Computed values

| Crystal | Symmetry | Case | Functional | Calculated direct band gap [eV] |
|---|---|---|---|---|
| ordered ZnS0.5Se0.5 | P3m1, no. 156 | - | HSE06@PBE | 2.407 |
| CdZnTe2 | P-4m2 | - | HSE06@PBE | 1.450 |
| YInN2 | R-3m, no. 166 | - | rev-vdW-DF2 | 1.036 |
| ordered Ge0.3125Si0.6875 | Pm, no. 6 | - | MS2 | 0.747 |
| ordered ZnSe0.25Te0.75 | P-4m2, no. 115 | - | DFT (PBEsol) | 1.061 |
| cubic CsPbBr3 | Pm-3m | +2% biaxial strain in the (111) plane | HSE06 hybrid DFT | 2.292 |
| YLuO3 | P3m1, no. 156 | +2% biaxial strain in the (11-20) plane, other dimensions held | HSE06@PBE | 5.641 |
| B4N3P | Pmm2, no. 25 | - | DFT-LDA | 1.259 |
| ordered Hf0.25Zr0.75S2 | - | 2D slab | HSE06 hybrid DFT | 2.010 |
| TlRbSn2I6 | P4/mmm, no. 123 | - | HSE06 hybrid DFT | 0.953 |
| SrPbZrTiO6 | P4mm, no. 99 | +3% uniaxial strain along [001], other dimensions held | DFT (PBEsol) | 2.334 |
| ordered Ga0.5Sc0.5N | P3m1, no. 156 | - | DFT-LDA | 2.290 |